Simulation summary

* am-InGaZnO4, Zn atom (bonded to 4 O; 2.71 Å from the defect) at interstitial H (charge +1; as a hydroxyl; nearest metals In at 2.6 Å, Ga at 2.7 Å, Zn at 2.7 Å, Zn at 2.8 Å and Ga at 3.0 Å): r2SCAN (remark: such values missed their lab check; a learned potential made the glass) quadrupole coupling C_Q of ⁶⁷Zn 27.2 MHz, field-gradient asymmetry η 0.56